DFT results

crystal  space group  method  result
In2GaAl4N7  Imm2, #44  PET-OMAD-S (machine-learned potential)  modulus of rigidity (Hill average) 85.05 GPa; aggregate Young's modulus Y (VRH) 219.1 GPa; Hill-averaged Poisson ratio 0.288; empirically estimated Vickers hardness 12.84 GPa; speed of sound (longitudinal, polycrystalline) 7.529 km/s; transverse wave speed cT in a polycrystalline solid 4.110 km/s
CaSrSn2O6  P4/mmm, #123  DFT-PBE  modulus of rigidity (Hill average) 83.14 GPa; aggregate Young's modulus Y (VRH) 209.4 GPa; second-order elastic constant C11 281.3 GPa; second-order elastic constant C12 77.91 GPa; second-order elastic constant C13 75.63 GPa